Computed values

When Pb2Bi2Se5 (P-3m1) is calculated with r2SCAN, the electron-phonon coupling λ with 0.05 electrons per atom in r2SCAN is 0.45, the logarithmic mean energy of the phonons that couple with 0.05 electrons per atom in r2SCAN is 6.9 meV, the superconducting temperature by anisotropic theory with 0.05 electrons per atom in r2SCAN is 0.5 K and the superconducting temperature with 0.05 electrons per atom in r2SCAN is 0.5 K.
When BaSi2 (Pnma) is measured, the band gap is 1.3 eV (orthorhombic, BaSi2 type, 300 K, indirect; one of two listed values). We ran G0W0 with spin-orbit coupling on orthorhombic BaSi2 and found that its calculated band gap is 1.45 eV.